Crystal; Symmetry; Method; Theoretical E_onset − Eg [eV]; Lowest photon energy with direct absorption coefficient α_dir ≥ 10 μm⁻¹ [eV]; Direct absorption coefficient at 589 nm [per μm]; Ideal solar cell efficiency for a 0.5 μm thick absorber with direct absorption only [%]
Ti3Br7Cl; Cm; r2SCAN+U+rVV10 shifted to the HSE06 gap; 0.03; 1.26; 0.59; 27.6